Computed values

1. rock salt-type GaN:Be,Ti (16.7% Be, 16.7% Ti, relative to all cations), stress-free, one quasi-random Ga32Be8Ti8N48 cell: GGA-PBEsol (remark: the same calculation in r2SCAN+rVV10 missed its lab check) total energy difference with respect to the wurtzite phase 581.0 meV per formula unit
2. rock salt-type AlN:Be,Sn (25% Be, 25% Sn, relative to all cations), stress-free, one quasi-random Al24Be12Sn12N48 cell: HSE06 on r2SCAN+rVV10 geometries (remark: the same calculation in r2SCAN+rVV10 missed its lab check) total energy difference with respect to the wurtzite phase 453.8 meV per formula unit
3. rock salt-type AlN:Sr,Ge (8.33% Sr, 8.33% Ge, relative to all cations), stress-free, one quasi-random Al40Sr4Ge4N48 cell: HSE06 on r2SCAN+rVV10 geometries (remark: the same calculation in r2SCAN+rVV10 missed its lab check) total energy difference with respect to the wurtzite phase 461.7 meV per formula unit
4. layered hexagonal GaN alloyed with Li and Hf (8.33% and 16.7% of the cation sublattice, respectively), flat layers imposed, stress-free, one quasi-random Ga36Hf8Li4N48 cell: DFT-LDA (remark: not checked against measurements) total energy difference with respect to the wurtzite phase 251.5 meV per formula unit